r²SCAN+rVV10 run on BeCdTe2 (Pmc21, No. 26) finished: shear modulus μ = 22.8 GPa, Young modulus = 59.3 GPa, Poisson's ratio σ = 0.30, density = 5.59 g/cm³, bulk modulus under hydrostatic loading = 49.8 GPa, universal anisotropy index A^U = 0.26